monoclinic AlB5P5As (space group Pm) by HSE06 hybrid DFT => calculated E_g^dir 0.642 eV
Sr2CdSb2 (space group Cmc21), on the lattice of Sr2MgSb2 by DD-r²SCANH => calculated E_g^dir 1.424 eV
Cs2AgInCl6 double perovskite (space group Fm-3m) by HSE06@PBE => calculated E_g^dir 2.241 eV
rhombohedral rubidium gold silicide (RbAu3Si) (space group R3m) by rSCAN => calculated E_g^dir 0.295 eV
tetragonal GeSi5 (space group I-4m2) by HSE12s => calculated E_g^dir 1.161 eV
ZnSiN2 (space group R-3m), +1% uniaxial strain along [11-20] by DSH => calculated E_g^dir 4.573 eV
orthorhombic scandium indium aluminum nitride (ScIn2AlN4) (space group Cmmm) by B1WC => calculated E_g^dir 2.077 eV
MgCdSSe (space group P3m1), +2% biaxial strain in the (0001) plane by DFT (PBEsol) => calculated E_g^dir 1.291 eV
rhombohedral Ba2STe (space group R3m) by HSE06 hybrid DFT => calculated E_g^dir 2.761 eV
tetragonal AlBN2 (space group P-4m2), +1% isotropic strain within the (001) plane by r2SCAN meta-GGA => calculated E_g^dir 3.618 eV
trigonal Al2NP (space group P3m1) by HSEsol => calculated E_g^dir 0.264 eV
tetragonal Ag2MgGeTe4 (space group I-42m) by evGW@r²SCAN => calculated E_g^dir 1.042 eV